Relaxed structures from a DFT study of Ga on Al's site at the Al core of the 30° Shockley partial in AlSb (F-43m)

They can include metastable forms and reference structures, such as a clean host or a free molecule. Learned potentials proposed many of the starting structures, and made any amorphous part.

The defect in the perfect supercell (Al287GaSb288), relaxed in r2SCAN:
576
Lattice="22.7057 -21.4071 0 22.7057 21.4071 0 0 0 17.4789" pbc="T T T"
Sb 22.706 -18.731 0
Al 25.229 -17.839 0
Sb 17.66 -15.163 0
Sb 25.229 -15.163 0
Al 20.183 -14.271 0
Al 27.752 -14.271 0
Sb 12.614 -11.595 0
Sb 20.183 -11.595 0
Sb 27.752 -11.595 0
Al 15.137 -10.703 0
Al 22.706 -10.703 0
Al 30.275 -10.703 0
Sb 15.137 -8.027 0
Sb 22.706 -8.027 0
Al 10.091 -7.136 0
Al 17.66 -7.136 0
Al 25.229 -7.136 0
Al 32.803 -7.135 -0.002
Sb 10.091 -4.46 0
Sb 17.66 -4.46 0
Sb 25.228 -4.46 0
Sb 32.797 -4.46 0
Sb 40.366 -4.46 0
Al 5.046 -3.568 0
Al 12.614 -3.568 0
Al 20.183 -3.568 0
Al 27.751 -3.568 0
Al 35.321 -3.573 0
Sb 5.046 -0.892 0
Sb 12.614 -0.892 0
Sb 20.183 -0.892 0
Sb 27.751 -0.892 0
Sb 42.889 -0.892 0
Al 0 0 0
Al 7.569 0 0
Al 15.137 0 0
Al 22.705 0 0
Al 30.274 0 0
Al 37.843 -0.001 0
Sb 7.569 2.676 0
Sb 15.137 2.675 0
Sb 22.705 2.676 0
Sb 30.274 2.676 0
Sb 37.843 2.675 0
Al 10.092 3.568 0
Al 17.66 3.568 0
Al 25.228 3.568 0
Al 32.797 3.568 0
Al 40.365 3.568 0
Sb 10.092 6.244 0
Sb 17.66 6.243 0
Sb 25.228 6.244 0
Sb 32.797 6.244 0
Al 12.615 7.135 0
Al 20.183 7.136 0
Al 27.751 7.136 0
Al 35.32 7.136 0
Sb 12.615 9.811 0
Sb 20.183 9.811 0
Sb 27.751 9.812 0
Al 22.706 10.703 0
Al 30.274 10.703 0
Sb 22.706 13.379 0
Sb 30.274 13.379 0
Al 25.228 14.271 0
Sb 25.229 16.947 0
Al 20.183 17.839 0
Al 21.444 -17.839 2.185
Sb 21.445 -15.163 2.185
Sb 29.013 -15.164 2.185
Al 16.398 -14.271 2.185
Al 23.967 -14.271 2.185
Sb 16.398 -11.595 2.185
Sb 23.968 -11.595 2.185
Sb 31.536 -11.596 2.185
Al 11.353 -10.703 2.185
Al 18.921 -10.703 2.185
Al 26.491 -10.703 2.184
Sb 11.353 -8.028 2.185
Sb 18.921 -8.027 2.185
Sb 26.492 -8.027 2.184
Sb 34.059 -8.028 2.185
Al 13.876 -7.136 2.185
Al 21.444 -7.135 2.185
Al 29.015 -7.136 2.183
Al 36.581 -7.135 2.181
Sb 6.307 -4.46 2.185
Sb 13.876 -4.46 2.185
Sb 21.444 -4.459 2.185
Sb 29.013 -4.46 2.184
Sb 36.582 -4.46 2.186
Al 8.83 -3.568 2.185
Al 16.398 -3.568 2.185
Al 23.967 -3.568 2.185
Al 31.536 -3.568 2.185
Al 39.104 -3.568 2.185
Sb 1.261 -0.892 2.185
Sb 8.83 -0.892 2.185
Sb 16.398 -0.892 2.185
Sb 23.967 -0.892 2.185
Sb 31.536 -0.892 2.185
Sb 39.104 -0.892 2.185
Al 3.784 0 2.185
Al 11.353 0 2.185
Al 18.921 0 2.185
Al 26.49 0 2.185
Al 34.059 -0.002 2.183
Al 41.627 0 2.185
Sb 3.784 2.676 2.185
Sb 11.353 2.676 2.185
Sb 18.921 2.676 2.185
Sb 26.49 2.676 2.185
Sb 34.059 2.675 2.184
Sb 41.627 2.676 2.185
Al 6.307 3.568 2.185
Al 13.876 3.568 2.185
Al 21.444 3.568 2.185
Al 29.012 3.568 2.185
Al 36.581 3.568 2.185
Sb 13.876 6.243 2.185
Sb 21.444 6.244 2.185
Sb 29.012 6.244 2.185
Sb 36.581 6.244 2.185
Al 8.83 7.136 2.185
Al 16.398 7.137 2.184
Al 23.967 7.136 2.185
Al 31.535 7.136 2.185
Sb 16.398 9.814 2.183
Sb 23.967 9.811 2.185
Sb 31.535 9.812 2.185
Al 11.353 10.703 2.185
Al 18.921 10.704 2.184
Al 26.49 10.703 2.185
Sb 18.918 13.379 2.183
Sb 26.49 13.379 2.185
Al 21.442 14.271 2.184
Al 29.013 14.271 2.185
Sb 21.445 16.947 2.185
Al 23.967 17.839 2.185
Sb 22.706 -18.731 4.37
Al 25.229 -17.839 4.37
Sb 17.66 -15.163 4.37
Sb 25.229 -15.163 4.37
Al 20.183 -14.271 4.37
Al 27.752 -14.271 4.37
Sb 12.614 -11.595 4.37
Sb 20.183 -11.595 4.37
Sb 27.752 -11.596 4.37
Al 15.137 -10.703 4.37
Al 22.706 -10.703 4.37
Al 30.275 -10.704 4.37
Sb 15.137 -8.027 4.37
Sb 22.706 -8.027 4.369
Sb 30.275 -8.028 4.37
Al 10.091 -7.136 4.37
Al 17.66 -7.136 4.37
Al 25.23 -7.136 4.369
Al 32.798 -7.136 4.37
Sb 10.091 -4.46 4.37
Sb 17.66 -4.46 4.37
Sb 25.229 -4.46 4.37
Sb 32.797 -4.46 4.37
Sb 40.366 -4.46 4.37
Al 5.046 -3.568 4.37
Al 12.614 -3.568 4.37
Al 20.183 -3.568 4.37
Al 27.751 -3.568 4.369
Al 35.32 -3.568 4.37
Sb 5.046 -0.892 4.37
Sb 12.614 -0.892 4.37
Sb 20.183 -0.892 4.37
Sb 27.751 -0.892 4.369
Sb 35.32 -0.892 4.37
Sb 42.889 -0.892 4.37
Al 0 0 4.37
Al 7.569 0 4.37
Al 15.137 0 4.37
Al 22.705 0 4.37
Al 30.274 0 4.369
Al 37.843 0 4.37
Sb 7.569 2.676 4.369
Sb 15.137 2.676 4.37
Sb 22.705 2.676 4.37
Sb 30.274 2.676 4.37
Sb 37.843 2.676 4.37
Al 10.091 3.568 4.37
Al 17.66 3.569 4.369
Al 25.228 3.568 4.37
Al 32.797 3.567 4.369
Al 40.366 3.568 4.37
Sb 10.092 6.243 4.37
Sb 17.66 6.245 4.369
Sb 25.228 6.244 4.37
Sb 32.797 6.243 4.369
Al 12.614 7.135 4.37
Al 20.183 7.136 4.37
Al 27.751 7.136 4.37
Al 35.32 7.136 4.37
Sb 12.615 9.811 4.37
Sb 20.182 9.812 4.369
Sb 27.751 9.812 4.37
Al 15.137 10.703 4.369
Al 22.705 10.703 4.37
Al 30.274 10.703 4.37
Sb 15.137 13.379 4.368
Sb 22.704 13.379 4.369
Sb 30.274 13.379 4.37
Al 17.66 14.271 4.37
Al 25.227 14.271 4.369
Sb 25.229 16.947 4.37
Al 20.183 17.839 4.37
Al 21.444 -17.839 6.554
Sb 21.444 -15.163 6.554
Sb 29.013 -15.164 6.554
Al 16.398 -14.271 6.554
Al 23.967 -14.271 6.554
Sb 16.398 -11.595 6.554
Sb 23.967 -11.595 6.554
Sb 31.536 -11.596 6.554
Al 11.353 -10.704 6.554
Al 18.921 -10.703 6.554
Al 26.49 -10.704 6.554
Sb 11.353 -8.028 6.554
Sb 18.922 -8.027 6.554
Sb 26.49 -8.028 6.554
Sb 34.059 -8.028 6.555
Al 13.876 -7.136 6.554
Al 21.445 -7.135 6.554
Al 29.013 -7.136 6.554
Al 36.582 -7.136 6.555
Sb 6.307 -4.46 6.554
Sb 13.876 -4.46 6.554
Sb 21.444 -4.46 6.554
Sb 29.013 -4.46 6.554
Sb 36.582 -4.46 6.555
Al 8.83 -3.568 6.554
Al 16.398 -3.568 6.554
Al 23.967 -3.568 6.554
Al 31.535 -3.568 6.554
Al 39.105 -3.568 6.555
Sb 1.262 -0.892 6.554
Sb 8.83 -0.892 6.554
Sb 16.398 -0.892 6.554
Sb 23.967 -0.892 6.554
Sb 31.536 -0.892 6.554
Sb 39.105 -0.892 6.554
Al 3.784 0 6.554
Al 11.353 0 6.554
Al 18.921 0.001 6.554
Al 26.49 0 6.554
Al 34.059 0 6.554
Al 41.627 0 6.555
Sb 3.784 2.676 6.554
Sb 11.353 2.676 6.554
Sb 18.921 2.677 6.554
Sb 26.49 2.676 6.554
Sb 34.058 2.676 6.554
Sb 41.627 2.676 6.554
Al 6.307 3.568 6.554
Al 13.876 3.568 6.554
Al 21.444 3.568 6.554
Al 29.013 3.568 6.554
Al 36.581 3.568 6.554
Sb 13.876 6.243 6.554
Sb 21.444 6.244 6.554
Sb 29.013 6.244 6.554
Sb 36.581 6.244 6.554
Al 8.83 7.135 6.554
Al 16.398 7.136 6.554
Al 23.967 7.136 6.554
Al 31.536 7.135 6.554
Sb 16.398 9.812 6.555
Sb 23.966 9.812 6.554
Sb 31.536 9.811 6.554
Al 11.353 10.703 6.555
Al 18.921 10.703 6.555
Al 26.489 10.704 6.554
Sb 18.921 13.379 6.555
Sb 26.489 13.379 6.554
Al 21.444 14.271 6.554
Al 29.012 14.271 6.554
Sb 21.444 16.947 6.555
Al 23.967 17.839 6.555
Sb 22.706 -18.731 8.739
Al 25.229 -17.839 8.739
Sb 17.66 -15.163 8.739
Sb 25.229 -15.163 8.739
Al 20.183 -14.271 8.739
Al 27.752 -14.272 8.739
Sb 12.614 -11.595 8.739
Sb 20.183 -11.595 8.739
Sb 27.752 -11.596 8.739
Al 15.137 -10.703 8.739
Al 22.706 -10.703 8.739
Al 30.275 -10.704 8.739
Sb 15.137 -8.027 8.739
Sb 22.706 -8.027 8.74
Sb 30.275 -8.028 8.739
Al 10.091 -7.136 8.739
Al 17.66 -7.135 8.739
Al 25.229 -7.136 8.74
Al 32.797 -7.136 8.739
Sb 10.091 -4.46 8.739
Sb 17.66 -4.46 8.739
Sb 25.229 -4.46 8.739
Sb 32.797 -4.46 8.739
Sb 40.366 -4.46 8.74
Al 5.046 -3.568 8.739
Al 12.614 -3.568 8.739
Al 20.183 -3.568 8.739
Al 27.751 -3.568 8.739
Al 35.32 -3.568 8.74
Sb 5.046 -0.892 8.739
Sb 12.614 -0.892 8.739
Sb 20.183 -0.892 8.739
Sb 27.751 -0.892 8.739
Sb 35.32 -0.892 8.739
Sb 42.889 -0.892 8.74
Al 0 0 8.739
Al 7.569 0 8.739
Al 15.137 0 8.739
Al 22.705 0 8.739
Al 30.274 0 8.74
Al 37.843 0 8.739
Sb 7.569 2.676 8.739
Sb 15.137 2.676 8.739
Sb 22.705 2.676 8.739
Sb 30.274 2.676 8.739
Sb 37.843 2.676 8.739
Al 10.092 3.568 8.739
Al 17.66 3.569 8.74
Al 25.228 3.568 8.739
Al 32.797 3.567 8.74
Al 40.366 3.568 8.739
Sb 10.092 6.244 8.739
Sb 17.66 6.245 8.74
Sb 25.228 6.244 8.739
Sb 32.797 6.243 8.739
Al 12.614 7.135 8.739
Al 20.183 7.136 8.74
Al 27.751 7.136 8.739
Al 35.32 7.136 8.739
Sb 12.615 9.811 8.74
Sb 20.182 9.812 8.74
Sb 27.751 9.812 8.739
Al 15.137 10.704 8.74
Al 22.705 10.703 8.74
Al 30.274 10.703 8.739
Sb 15.137 13.379 8.742
Sb 22.704 13.379 8.74
Sb 30.274 13.379 8.739
Al 17.66 14.271 8.74
Al 25.227 14.271 8.74
Sb 25.229 16.947 8.74
Al 20.183 17.839 8.74
Al 21.444 -17.839 10.924
Sb 21.444 -15.163 10.924
Sb 29.013 -15.164 10.924
Al 16.398 -14.271 10.924
Al 23.967 -14.271 10.924
Sb 16.398 -11.595 10.924
Sb 23.967 -11.595 10.924
Sb 31.536 -11.596 10.924
Al 11.353 -10.703 10.924
Al 18.921 -10.703 10.924
Al 26.491 -10.703 10.924
Sb 11.353 -8.027 10.924
Sb 18.921 -8.027 10.924
Sb 26.492 -8.027 10.925
Sb 34.059 -8.028 10.924
Al 13.875 -7.136 10.924
Al 21.444 -7.135 10.924
Al 29.015 -7.136 10.926
Al 36.581 -7.135 10.929
Sb 6.307 -4.46 10.924
Sb 13.876 -4.46 10.924
Sb 21.444 -4.459 10.924
Sb 29.013 -4.46 10.924
Sb 36.582 -4.46 10.924
Al 8.83 -3.568 10.924
Al 16.398 -3.568 10.924
Al 23.967 -3.568 10.924
Al 31.535 -3.567 10.924
Al 39.104 -3.568 10.925
Sb 1.261 -0.892 10.924
Sb 8.83 -0.892 10.924
Sb 16.398 -0.892 10.924
Sb 23.967 -0.892 10.924
Sb 31.536 -0.892 10.924
Sb 39.104 -0.892 10.924
Al 3.784 0 10.924
Al 11.353 0 10.924
Al 18.921 0 10.924
Al 26.49 0 10.924
Al 34.059 -0.002 10.925
Al 41.627 0 10.924
Sb 3.784 2.676 10.924
Sb 11.353 2.676 10.924
Sb 18.921 2.676 10.924
Sb 26.49 2.676 10.924
Sb 34.059 2.675 10.925
Sb 41.627 2.676 10.924
Al 6.307 3.568 10.924
Al 13.876 3.568 10.924
Al 21.444 3.568 10.924
Al 29.012 3.568 10.924
Al 36.581 3.568 10.924
Sb 13.876 6.244 10.924
Sb 21.444 6.244 10.924
Sb 29.013 6.244 10.924
Sb 36.581 6.244 10.924
Al 8.83 7.136 10.924
Al 16.398 7.138 10.925
Al 23.967 7.136 10.924
Al 31.535 7.136 10.924
Sb 16.398 9.814 10.926
Sb 23.967 9.811 10.924
Sb 31.535 9.812 10.924
Al 11.353 10.704 10.925
Al 18.921 10.704 10.925
Al 26.49 10.704 10.924
Sb 18.918 13.379 10.926
Sb 26.49 13.379 10.924
Al 21.442 14.271 10.925
Al 29.013 14.271 10.924
Sb 21.444 16.947 10.924
Al 23.967 17.839 10.924
Sb 22.706 -18.731 13.109
Al 25.229 -17.839 13.109
Sb 17.66 -15.163 13.109
Sb 25.229 -15.163 13.109
Al 20.183 -14.271 13.109
Al 27.752 -14.271 13.109
Sb 12.614 -11.595 13.109
Sb 20.183 -11.595 13.109
Sb 27.752 -11.595 13.109
Al 15.137 -10.703 13.109
Al 22.706 -10.703 13.109
Al 30.275 -10.703 13.109
Sb 15.137 -8.027 13.109
Sb 22.706 -8.027 13.109
Sb 30.278 -8.027 13.111
Al 10.091 -7.136 13.109
Al 17.66 -7.136 13.109
Al 25.229 -7.136 13.109
Al 32.803 -7.135 13.11
Sb 10.091 -4.46 13.109
Sb 17.66 -4.46 13.109
Sb 25.228 -4.46 13.109
Sb 32.797 -4.46 13.109
Sb 40.367 -4.46 13.109
Al 5.046 -3.568 13.109
Al 12.614 -3.568 13.109
Al 20.182 -3.568 13.109
Al 27.751 -3.568 13.109
Al 35.321 -3.573 13.111
Sb 5.046 -0.892 13.109
Sb 12.614 -0.892 13.109
Sb 20.183 -0.892 13.109
Sb 27.751 -0.892 13.109
Sb 35.321 -0.895 13.111
Sb 42.889 -0.892 13.109
Al 0 0 13.109
Al 7.569 0 13.109
Al 15.137 0 13.109
Al 22.705 0 13.109
Al 30.274 0 13.109
Al 37.843 -0.001 13.109
Sb 7.569 2.676 13.109
Sb 15.137 2.676 13.109
Sb 22.706 2.676 13.109
Sb 30.274 2.676 13.109
Sb 37.843 2.675 13.109
Al 10.092 3.568 13.109
Al 17.66 3.568 13.109
Al 25.228 3.568 13.109
Al 32.797 3.568 13.109
Al 40.365 3.568 13.109
Sb 10.092 6.244 13.109
Sb 17.66 6.244 13.109
Sb 25.228 6.244 13.109
Sb 32.797 6.244 13.109
Al 12.615 7.135 13.109
Al 20.183 7.136 13.109
Al 27.751 7.136 13.109
Al 35.32 7.136 13.109
Sb 12.615 9.811 13.109
Sb 20.183 9.811 13.109
Sb 27.751 9.812 13.109
Al 15.136 10.707 13.113
Al 22.706 10.703 13.109
Al 30.274 10.704 13.109
Sb 15.133 13.383 13.118
Sb 22.706 13.379 13.109
Sb 30.274 13.379 13.109
Al 17.657 14.272 13.113
Al 25.228 14.271 13.109
Sb 25.229 16.947 13.109
Al 20.184 17.839 13.109
Al 21.444 -17.84 15.294
Sb 21.444 -15.164 15.294
Sb 29.014 -15.162 15.294
Al 16.398 -14.271 15.294
Al 23.967 -14.271 15.294
Sb 16.398 -11.595 15.294
Sb 23.967 -11.595 15.294
Sb 31.539 -11.592 15.294
Al 11.353 -10.703 15.294
Al 18.921 -10.703 15.294
Al 26.49 -10.704 15.294
Sb 11.353 -8.028 15.294
Sb 18.921 -8.027 15.294
Sb 26.491 -8.028 15.294
Sb 34.071 -8.024 15.294
Al 13.875 -7.136 15.294
Al 21.444 -7.136 15.294
Al 29.014 -7.136 15.294
Ga 36.583 -7.135 15.295
Sb 6.307 -4.46 15.294
Sb 13.876 -4.46 15.294
Sb 21.444 -4.46 15.294
Sb 29.013 -4.46 15.294
Sb 36.582 -4.47 15.295
Al 8.83 -3.568 15.294
Al 16.398 -3.568 15.294
Al 23.967 -3.568 15.294
Al 31.536 -3.568 15.294
Al 39.103 -3.573 15.294
Sb 1.262 -0.892 15.294
Sb 8.83 -0.892 15.294
Sb 16.398 -0.892 15.294
Sb 23.967 -0.892 15.294
Sb 31.536 -0.892 15.294
Sb 39.102 -0.895 15.294
Al 3.785 0 15.294
Al 11.353 0 15.294
Al 18.921 0 15.294
Al 26.49 0 15.294
Al 34.059 -0.001 15.294
Al 41.626 -0.002 15.294
Sb 3.785 2.676 15.294
Sb 11.353 2.676 15.294
Sb 18.921 2.676 15.294
Sb 26.49 2.676 15.294
Sb 34.058 2.675 15.294
Sb 41.626 2.675 15.294
Al 6.308 3.569 15.294
Al 13.876 3.567 15.294
Al 21.444 3.568 15.294
Al 29.012 3.568 15.294
Al 36.581 3.568 15.294
Sb 13.876 6.243 15.294
Sb 21.444 6.244 15.294
Sb 29.013 6.244 15.294
Sb 36.581 6.244 15.294
Al 8.832 7.138 15.294
Al 16.399 7.135 15.294
Al 23.967 7.135 15.294
Al 31.535 7.136 15.294
Sb 16.399 9.811 15.294
Sb 23.967 9.811 15.294
Sb 31.535 9.812 15.294
Al 11.358 10.706 15.294
Al 18.921 10.704 15.294
Al 26.49 10.704 15.294
Sb 18.922 13.379 15.294
Sb 26.49 13.379 15.294
Al 21.445 14.272 15.294
Al 29.013 14.271 15.294
Sb 21.445 16.947 15.294
Al 23.968 17.839 15.294
Sb 30.279 -8.027 17.477
Sb 35.321 -0.895 17.477
Al 15.136 10.706 17.476
Sb 15.133 13.382 17.471
Al 17.657 14.272 17.475
